At the HSE06+SOC level, the interface of In0.1875Al0.1875Ga0.625As with CdMgS (Cd content 31.25%) grown on AlAs(110) shows a band offset VBM(In0.1875Al0.1875Ga0.625As) − VBM(Cd0.3125Mg0.6875S) of 2.07 eV, a theoretical energy gap of In0.1875Al0.1875Ga0.625As of 1.35 eV and a theoretical energy gap of Cd0.3125Mg0.6875S of 3.50 eV. According to r²SCAN+rVV10, R-3c Fe2O3(01-12) on P3121 AlPO4(10-10), coincidence cell 2 has a work of separation of 1.05 J/m², a shortest film–substrate distance of 1.78 Å and a dipole-induced potential shift at the interface of -1.56 eV. According to r²SCAN+rVV10 with HSE06 band edges, MoSe2 on WTeS (remark: this method failed a lab check: barrier for holes) has a band offset VBM(WTeS) − VBM(MoSe2) of -0.392 eV. According to r²SCAN+rVV10, Fm-3m Cu(100) on Ibam SiSe2(110) (remark: this method failed a lab check: work of separation) has a work of separation of 0.549 J/m². At the r²SCAN+rVV10 level, P-4m2 Si3Ge(210) [diamond structure (310)] on I-42d CdSiAs2(110) shows a work of separation of 1.81 J/m², a shortest film–substrate distance of 2.36 Å and a dipole-induced potential shift at the interface of 0.219 eV. According to r2SCAN meta-GGA, the (110) surface of Ta3Al2C (space group P4132) has a surface energy per unit area of 2.51 J/m². At the r²SCAN+rVV10 level, C2/m TaSb2(001) on Fd-3m Gd2Sn2O7(110) (remark: this method failed a lab check: work of separation) shows a work of separation of 2.17 J/m². At the r²SCAN+rVV10 level, Fm-3m Pd(111) on Imm2 Cu2GeTe3(101) shows a work of separation of 2.25 J/m², a shortest film–substrate distance of 2.36 Å and a junction contact potential of 0.723 eV. At the HSE06+SOC level, the interface of Ge with AlAsP (P content 6.25%) grown on Ge(110) (remark: this method failed a lab check: barrier for electrons) shows a band offset CBM(AlAs0.9375P0.0625) − CBM(Ge) of -0.0248 eV. According to r²SCAN+rVV10 with HSE06 band edges, the R-3m GeSb2Te4(0001)/F-43m SiC(100) heterojunction, coincidence cell 2 has a band offset VBM(GeSb2Te4) − VBM(SiC) of 2.13 eV and a band offset CBM(GeSb2Te4) − CBM(SiC) of 0.131 eV. At the r²SCAN+rVV10 level, Fm-3m VH2(111) on P4/mbm Nb3Si2(111) shows a work of separation of 2.80 J/m², a shortest film–substrate distance of 1.93 Å and a junction contact potential of 0.454 eV. According to r2SCAN meta-GGA, an ordered Hf0.75Zr0.25O2(11-1) slab (space group P2) has a surface energy per unit area of 1.47 J/m². At the r²SCAN+rVV10 with HSE06 band edges level, P4/nmm BiOF(001) on Fm-3m PbS(100) shows a band offset VBM(BiOF) − VBM(PbS) of -3.23 eV and a band offset CBM(BiOF) − CBM(PbS) of 0.533 eV. At the r²SCAN+rVV10 level, Pnma Ir2Si(010) on P63/mmc Ta4AlC3(0001) shows a work of separation of 5.74 J/m², a shortest film–substrate distance of 2.54 Å and a junction contact potential of 0.304 eV. At the r²SCAN+rVV10 level, F-43m ZnSe(110) on Pnnm InS(010) shows a work of separation of 0.769 J/m², a shortest film–substrate distance of 2.26 Å and a dipole-induced potential shift at the interface of -0.996 eV. According to r2SCAN meta-GGA, amorphous BaZrO3 on 4H-SiC (remark: a learned potential made the glass) has a gate insulator density ρ_ins of 4.90 g cm⁻³ and an insulator ε_∞ of 3.51. According to r2SCAN meta-GGA, amorphous SiO2/HfO2 with an oxide layer of Nd (remark: a learned potential made the glass) has an added thickness of 2.70 Å and an energy per cation relative to the crystalline oxide of -0.358 eV. At the r2SCAN meta-GGA level, NiCoSi4 (space group R-3m) shows a ρ of 5.03 g cm⁻³, an energy relative to competing phases of -25 meV atom⁻¹, a crystal binding energy relative to isolated atoms of 5.10 eV atom⁻¹ and a Fermi-level density of states of 0.17 per eV per atom. At the HSE06 with r²SCAN's spin-orbit shift level, monolayer GaS stacked on monolayer GeH shows a theoretical energy gap of GeH of 1.95 eV and a theoretical energy gap of GaS of 3.30 eV. According to r²SCAN+rVV10, F-43m ZnS(100) on Cmce Bi2TeO6(010) has a work of separation of 1.64 J/m², a shortest film–substrate distance of 2.00 Å and a dipole-induced potential shift at the interface of 1.57 eV. At the r²SCAN+rVV10 with HSE06 band edges level, the P21/m TiS3(001)/F-43m TiCoSb(110) heterojunction shows a band offset VBM(TiS3) − VBM(TiCoSb) of 0.170 eV and a band offset CBM(TiS3) − CBM(TiCoSb) of -0.144 eV. According to r²SCAN with HSE06 band edges, a CaHf electrode on Al2O3 (remark: a learned potential made the glass; doubtful) has a Schottky barrier Φ_p of 5.06 eV. At the r²SCAN+rVV10 level, Pnma La2TiO5(001) on Cmce BaSiN2(010) shows a work of separation of 0.709 J/m², a shortest film–substrate distance of 2.65 Å and a dipole-induced potential shift at the interface of 0.901 eV. At the r²SCAN+rVV10 with HSE06 band edges level, the Fd-3m Si(111)/Fd-3m Ge(111) heterojunction shows a band offset VBM(Si) − VBM(Ge) of -0.970 eV and a band offset CBM(Si) − CBM(Ge) of -0.525 eV. Experimentally, the interface of Si with Ge has a valence band offset of 0.81 eV (Ge's edge is the higher, strained Ge on (001) Si) and a conduction band offset of 0.15 eV (Si's edge is the higher, 298 K, n-n heterojunction, Ge grown on cleaved Si, current-voltage). At the r²SCAN+rVV10 level, I4/mmm In(101) on Pnma Ir2Si(100), coincidence cell 2 shows a work of separation of 3.19 J/m², a shortest film–substrate distance of 2.62 Å and a junction contact potential of -0.699 eV. According to r²SCAN+rVV10, P-421m BaTe3(101) on R-3c Al2O3(0001) has a work of separation of 0.921 J/m², a shortest film–substrate distance of 2.64 Å and a dipole-induced potential shift at the interface of -0.331 eV. According to r²SCAN+rVV10, monolayer WTe2 stacked on monolayer PtSe2 has an interfacial binding energy (E_b) of 16.1 meV Å⁻², a d_int of 3.69 Å and an interface dipole (ID) of -0.181 eV. At the HSE06+SOC level, GaAs0.5Sb0.5/In0.0625Al0.9375As0.5625Sb0.4375 on InP(001) shows a band offset CBM(In0.0625Al0.9375As0.5625Sb0.4375) − CBM(GaAs0.5Sb0.5) of 0.379 eV, a band offset VBM(GaAs0.5Sb0.5) − VBM(In0.0625Al0.9375As0.5625Sb0.4375) of 0.413 eV, a theoretical energy gap of GaAs0.5Sb0.5 of 0.741 eV and a theoretical energy gap of In0.0625Al0.9375As0.5625Sb0.4375 of 1.53 eV. According to r²SCAN+rVV10, P212121 Ag2GeO3(001) on Pm-3m SrTiO3(110) has a work of separation of 1.47 J/m², a shortest film–substrate distance of 1.73 Å and a dipole-induced potential shift at the interface of -0.519 eV. According to r²SCAN+rVV10 with HSE06 band edges, Fm-3m Ni(110)/I-42m Cu2CdSiTe4(110) (remark: this method failed a lab check: a barrier's change between two metals on one substrate) has a Schottky barrier Φ_n of 0.790 eV and a Schottky barrier Φ_p of 0.350 eV. At the r²SCAN+rVV10 level, P4/nmm ZrSiS(001) on I4/mcm Co2B(211) shows a work of separation of 1.55 J/m², a shortest film–substrate distance of 2.12 Å and a junction contact potential of -0.145 eV. According to r²SCAN+rVV10, P6222 NbSi2(10-10) on P4/nmm CaHCl(001) (remark: this method failed a lab check: work of separation) has a work of separation of 0.537 J/m².